Compound; Symmetry; Theory; Remark; Result; expt.
ordered Na₀.₅Li₀.₅O; P6₃/mmc; DFT-r2SCAN; -; compression modulus 69 GPa; -
ZrRu₄Ga₃; R3̄m; DFT-r2SCAN; -; "imaginary part of the interband dielectric function at 3 eV 14; imaginary part of the interband dielectric function at 5 eV 11"; -
Ag₅Au; P6̄2m; DFT-r2SCAN; -; compression modulus 110 GPa; -
NaCrVO₅; C2/c; r2SCAN+U; -; "maximum spin moment within an atomic sphere 1.76 Bohr magnetons; energy of the most stable non-altermagnetic spin configuration with respect to the most stable altermagnetic one -216 meV per magnetic atom"; -
Sr₂Ni₂Zn₃; C2/m; DFT-r2SCAN; -; D(E_F) 0.51 per eV per atom; -
ZrPdIn₂; Cmcm; DFT-r2SCAN; -; "bare Drude plasma energy 3.43 eV; minimum unscreened plasma energy over polarizations 2.90 eV; energy of the lowest plasmon mode 12.82 eV; percentage of solar radiation absorbed by an opaque slab 47 %; fraction of daylight transmitted by a 10-nm-thick film 25 %; hyperbolic window width 0.00 eV"; -
FeIr₂Cu; C2/m; DFT-r2SCAN; -; D(E_F) 0.69 per eV per atom; -
ScZn₃; P6₃/mmc; DFT-r2SCAN; -; "Sc 3d electron count per atom (filled states) 2.5; Sc 3d-band center vs. E_F (occupied states) -1.64 eV; Zn 3d electron count per atom (filled states) 10; Zn 3d-band center vs. E_F (occupied states) -7.48 eV"; -
Ni12Zn3Ga; P4/mmm; DFT-r2SCAN; -; ΔE_f -0.15 eV per atom; -
LaYScZn; P4mm; DFT-r2SCAN; -; "Sc 3d electron count per atom (filled states) 1.9; Sc 3d-band center vs. E_F (occupied states) -1.05 eV; Zn 3d electron count per atom (filled states) 9.9; Zn 3d-band center vs. E_F (occupied states) -7.14 eV"; -
Ta3Mo13; Amm2; DFT-r2SCAN; -; N(E_F) with SOC 0.48 per eV per atom; -
LiYP₄O₁₂; C2/c; DFT-r2SCAN; -; "effective electron mass at 15° to the a* axis 0.53 m_e; electron effective mass along [010] 0.54 m_e; electron effective mass in a direction tilted 15 degrees from the c axis 0.59 m_e"; -
Ba7Se5S; Cmcm; r2SCAN+rVV10; -; "Ba 5d contribution to N(E_F) in states per eV per Ba atom 0.47; Se 4p contribution to N(E_F) in states per eV per Se atom 0.018; S 3p contribution to N(E_F) in states per eV per S atom 0.026"; -
Pd4Pt2Zn; C2/m; DFT-r2SCAN; -; D(E_F) 1.13 per eV per atom; -
SrPd₁₂; I4/mmm; DFT-r2SCAN; -; "free-carrier plasma frequency 3.22 eV; root mean square (RMS) electron velocity on the Fermi surface 2.06 ×10⁵ m/s; ρ_0λ product 11.8 ×10⁻¹⁶ Ω m²; lowest Drude plasma frequency 2.96 eV; maximum plasma energy ħω_p 3.68 eV; resistivity × MFP along the best axis 9.43 ×10⁻¹⁶ Ω m²"; -
Ni₁₀Sn₅P₃; P1̄; DFT-r2SCAN; -; "Ni 3d contribution to N(E_F) in states per eV per Ni atom 0.40; Sn 5s contribution to N(E_F) in states per eV per Sn atom 0.062; Sn 5p contribution to N(E_F) in states per eV per Sn atom 0.28; P 3p contribution to N(E_F) in states per eV per P atom 0.27"; -
ordered Cs₀.₅Li₀.₅PmS₂; Cmcm; r2SCAN+rVV10; -; average volume per atom 26.1 Å³/atom; -
cubic WO₃; -; DFT-HSE06; -; theoretical VBM–CBM gap 1.71 eV; WO3 (P21/c): band gap 2.7 eV (n-type)
WFe₃Pt₁₂; P4/mmm; DFT-r2SCAN; -; magnitude of the Fe spin magnetic moment with spin-orbit coupling 3.58 Bohr magnetons; -
SiC; P3m1; r2SCAN shifted to the HSE06 gap; -; "direct absorption onset at α = 1 μm⁻¹ 4.48 eV; theoretical optical absorption onset relative to E_g 1.85 eV; direct absorption onset at α = 10 μm⁻¹ 5.69 eV; absorption coefficient at 589 nm from direct transitions 0.00 per μm; photovoltaic efficiency limit of a 0.5 μm film from direct optical transitions 0.0 %"; -
Ba₃Pd₂Bi₄; C2/m; r2SCAN+rVV10; -; theoretical E_g^SOC 0.00 eV; -
Sc₂RhPt₃Si₄; P4̄m2; DFT-r2SCAN; -; "σ_abs/V for a small spherical nanoparticle in water at λ = 400–700 nm 15 μm²/μm³; σ_abs/V for a small spherical nanoparticle in water at λ = 700–1350 nm 6.7 μm²/μm³"; -
Tl₂CoGeO₆; R3; r2SCAN+U shifted to the HSE06 gap; -; "long-wavelength refractive index 2.35; ion-clamped dielectric constant 5.53; real part of the complex refractive index at 589 nm 2.57; birefringence Δn at long wavelengths 0.195; birefringence at 589 nm 0.179; direct absorption onset at α = 1 μm⁻¹ 1.93 eV"; -
Co₅Ni₃; I4̄m2; DFT-r2SCAN; metallic, and in good metals electrons carry most of the heat; "Pugh's ductility index (B/G) 2.15; compressional wave velocity 6.24 km/s; transverse wave speed c_T 3.35 km/s; average elastic wave velocity v_m 3.74 km/s; Debye temperature T_D 506 K; minimum lattice thermal conductivity κ_min 1.5 W m⁻¹ K⁻¹"; -
Mg3RhIr2Ga3; P-62m; DFT-r2SCAN; -; "imaginary part of the interband dielectric function at 3 eV 12; imaginary part of the interband dielectric function at 5 eV 8.8"; -
BaNiBi₂; Cmcm; r2SCAN+rVV10; -; "elastic modulus c44 21.7 GPa; elastic modulus c55 27.3 GPa; elastic modulus c66 27.7 GPa"; -
Y5Se7; C2/m; r2SCAN+rVV10; -; "lightness (L*) 52; CIE a* -1; colour coordinate b* -9; C*_ab 9"; -
Ba₂CoTiO₆; C2/m; r2SCAN+U; -; "Ba 5p electron count per atom (filled states) 5.9; centre of gravity of the occupied Ba 5p states with respect to the top of the valence band -10.49 eV; Co 3d electron count per atom (filled states) 6.8; centre of gravity of the occupied Co 3d states with respect to the top of the valence band -4.72 eV; Ti 3d electron count per atom (filled states) 2.0; centre of gravity of the occupied Ti 3d states with respect to the top of the valence band -2.81 eV"; -
LaAu₃Al; P6₃/mmc; DFT-r2SCAN; -; product of resistivity and electron mean free path along the least favourable axis 14.1 ×10⁻¹⁶ Ω m²; -
La4AuGeN; Cmcm; DFT-r2SCAN; -; "σ_abs/V for a small spherical nanoparticle in water at λ = 400–700 nm 19 μm²/μm³; σ_abs/V for a small spherical nanoparticle in water at λ = 700–1350 nm 5.6 μm²/μm³"; -
C₁₁H₁₅N₅S; P1̄; r2SCAN+rVV10; -; "EFG V_zz (S) -26.3 ×10²¹ V/m²; electric field gradient asymmetry η at the sulfur nucleus 0.63; magnitude of e²qQ/h at the S site 44.1 MHz; highest pure quadrupole resonance frequency of sulfur 23.5 MHz"; -
LaAgAl₂Si; Imm2; DFT-r2SCAN; -; "average La Bader charge 1.40 e; average Ag Bader charge -1.05 e; average Al Bader charge 0.71 e; average Si Bader charge -1.78 e"; -